DFT results

Calculations on the reaction Al(CH3CH(CH2)CH3)3* → Al(CH3CH(CH2)CH3)2* + CH3CH(CH2)CH3* on Al-terminated Al3Ti(110) with harmonic transition-state theory on rev-vdW-DF2 (remark: this method missed its lab check on barriers) yield a base-10 logarithm of the forward reaction rate constant in s⁻¹ at 200 °C of 12.3, a base-10 logarithm of the forward reaction rate constant in s⁻¹ at 300 °C of 12.4, a base-10 logarithm of the forward reaction rate constant in s⁻¹ at 400 °C of 12.4, a lg(k_rev/s⁻¹) at 300 °C, site-normalised, unit coverages of 7.7 and a log10 of the reaction probability per gas-surface collision at 300 °C of 0.0.

With harmonic transition-state theory on rev-vdW-DF2, we obtain for the SiCl2CH3* fragmentation step giving CH3* + SiCl2* on an Co(0001) slab (remark: this method missed its lab check on barriers) a base-10 logarithm of the forward reaction rate constant in s⁻¹ at 200 °C of 4.0, a base-10 logarithm of the forward reaction rate constant in s⁻¹ at 300 °C of 5.4, a base-10 logarithm of the forward reaction rate constant in s⁻¹ at 400 °C of 6.4 and a lg(k_rev/s⁻¹) at 300 °C, site-normalised, unit coverages of 6.7.